1. an N dangling bond (backed by two Ga and one Al) with added F near the interface of Si3N4 on the polar faces of Al0.25Ga0.75N, 1.1 Å into the Al0.25Ga0.75N from interface 2, the N face, (000-1), of Al0.25Ga0.75N against Si3N4: hybrid DFT (HSE06) (remark: one site in one model; shallow levels aren't counted; a lower structure may be missing; the passivant doesn't stay bonded at the defect; the defect moves or rebonds away from this site; a nearby site is lower; a lower state of another sort isn't counted; its depth differs with its charge) lowest-energy charge state with the Fermi level at the Al<sub>0.25</sub>Ga<sub>0.75</sub>N valence band edge 0.00 e, thermodynamically stable charge state at E<sub>F</sub> = E<sub>CBM</sub> in Al<sub>0.25</sub>Ga<sub>0.75</sub>N -2 e